* bare Cu(111) versus amorphous SiO2 with 4.1 OH per nm², initial uptake of pentakis(dimethylamido)tantalum with no inhibitor, precursor at 10 Pa: transition-state theory on rev-vdW-DF2//r²SCAN+rVV10 (no better than guessing on published processes) (remark: this method missed its lab check on sticking probabilities; first steps on ideal surfaces, not a film's selectivity; one patch of a glass that a learned potential made; the slab has a lower form; this approach missed its lab check on selectivity; uptake on Cu(111) may be too high) log10 of the uptake rate on Cu(111) over that on SiO2 (150 °C) -0.9, log10 of the uptake rate on Cu(111) over that on SiO2 (250 °C) -1.8, log10 of the uptake rate on Cu(111) over that on SiO2 (350 °C) -2.3